Computed values

* Al2In2PAs3 in Pmm2: PET-OMAD-S (machine-learned potential) bulk modulus B 63 GPa
* vacancy-ordered double perovskite Cs2PtI6: PBEsol bulk modulus B 11 GPa